Within harmonic transition-state theory on rev-vdW-DF2, bond scission in Ta(HCl)(NH)Cl2* to give Ta(NH)Cl2* and HCl* on the N-terminated ε-TaN(10-11) slab (remark: this method missed its lab check on barriers; a reactant or product has no intact minimum) is found to have a log10 of the forward rate constant in s⁻¹ at 200 °C of 6.4, a log10 of the forward rate constant in s⁻¹ at 300 °C of 7.5 and a log10 of the forward rate constant in s⁻¹ at 400 °C of 8.2.
SiCl2N(CH3)2(a) → SiClN(CH3)2(a) + Cl(a) on NiSi(111)-Ni/Si was studied in harmonic transition-state theory on RPBE//rev-vdW-DF2, where its log10 of the forward rate constant in s⁻¹ at 200 °C equals 1.4, its log10 of the forward rate constant in s⁻¹ at 300 °C equals 3.3 and its log10 of the forward rate constant in s⁻¹ at 400 °C equals 4.7.
Within harmonic transition-state theory on optB88-vdW//rev-vdW-DF2, Ta(CH3)F4* → TaF4* + CH3* on Al-terminated Al3Ta(110) (remark: the same calculation in rev-vdW-DF2 missed its lab check on barriers) is found to have a log10 of the forward rate constant in s⁻¹ at 200 °C of 9.5, a log10 of the forward rate constant in s⁻¹ at 300 °C of 10.1, a log10 of the forward rate constant in s⁻¹ at 400 °C of 10.4 and a log10 of the reverse rate constant in s⁻¹ at 300 °C, per site at unit coverages of 7.7.
Within harmonic transition-state theory on RPBE//rev-vdW-DF2, *Al(CH3)3 → *Al(CH3)2 + *CH3 on NiAl(110) (Al/Ni-terminated, Ni precoverage 22.4 nm⁻²) (lateral cell area: 0.94 nm²) (remark: the surface itself rearranges; the program warned about an electronic state; the layer rearranges into a higher form than its reference, and a lower one may exist; an adsorbed state may be short-lived; may be too fast, as any rise to the separated fragments isn't counted) is found to have a log10 of the forward rate constant in s⁻¹ at 200 °C of 4.8, a log10 of the forward rate constant in s⁻¹ at 300 °C of 6.2 and a log10 of the forward rate constant in s⁻¹ at 400 °C of 7.2.